Simulation summary

Compound & Space group & System & Method & Cell volume per atom [Å³ per atom] \\
\hline
orthorhombic Co2 Ni3 Si10 & Immm, #71 & +2% (001) biaxial strain & PBEsol & 13.0 \\
wurtzite SiGe & P63mc & - & PBEsol & 21.2 \\